At the PET-OMat-S (machine-learned potential) level, ZnSiN2 (P3m1, #156) (-1.2% (0001) biaxial strain) shows an elastic strain energy of 3.621 meV/atom and a mean in-plane normal stress in the tension-positive convention of -4.565 GPa.